We ran HSE06+D3(BJ) on ZrClBr2 [Ama2] and found that its highest zone-center phonon frequency of the computed cell is 315.4 cm^-1.

When HfIr2Ga [I4/mmm] is calculated with r²SCAN+SOC, the volume is 16 A^3/atom.

We ran r2SCAN on CoNi2Cd3 [P4/mmm] (fixed CoNi2Ga3 cell) and found that its ⟨d_NN⟩ is 2.485 Å and its average Cd-site bond length (first coordination sphere) is 2.562 Å.

When Ba2SrAs2 [P-3m1] (+1.5% biaxial strain in the (0001) plane) is calculated with M06, the computed bandgap energy is 1.5 eV.

We ran r²SCAN+SOC on Ga5PSb4 [Cm] and found that its computed bandgap energy is 0.3 eV.

We ran PBEsol+DMFT on Heusler TiCo2Sn [Fm-3m] and found that its largest screened d-shell local moment in the paramagnetic phase is 0.564 μ_B, its largest instantaneous d-electron local moment is 1.593 μ_B and its ratio of the quasiparticle effective mass to the band mass is 2.079.

We ran MACE-MPA-0 (machine-learned potential) on LuZr3N4 [Cmmm] and found that its bulk elastic modulus is 240 GPa.

When VSi5C6 [P3m1] is calculated with PET-OMat-S (machine-learned potential), the bulk elastic modulus is 205 GPa.

When MgBiSbF12 [P1] is calculated with HSE06+D3(BJ), the computed lowest direct bandgap is 5.247 eV.

We ran r2SCAN on La2Mn2O3Se2 [I4/mmm] and found that its ΔH_f is -2.6 eV atom⁻¹.

When MgCd3S2Te2 [Cm] is calculated with r²SCAN50, the computed lowest direct bandgap is 4.011 eV.

We ran HSE06 on SrMg2AsSb [P3m1] and found that its computed lowest direct bandgap is 1.600 eV.